Computed values

CdZnPbSe$_{4}$ (space group I$\bar{4}$), using the CdZnSnSe$_{4}$ cell parameters; PBE0; theoretical smallest direct gap 1.699 eV
Sc$_{2}$Rh$_{4}$ZnAl (space group R$\bar{3}$m); r²SCAN; elastic constant C33 281.2 GPa; elastic constant C44 78.09 GPa; Poisson's ratio (Hill average) 0.302; longitudinal speed of sound in a polycrystal 5.778 km/s; transverse speed of sound in a polycrystal 3.075 km/s; elastic Debye temperature 416.8 K